Simulation summary

α-anhydrous cadmium sulfate (space group Pmn2$_1$, No. 31) (biaxial ε$_∥$ = +1.5%, (001) plane) was studied in PBE, where its strain energy equals 2.036 meV atom⁻¹ and its ⟨σ$_∥$⟩ (tension positive) equals 1.635 GPa.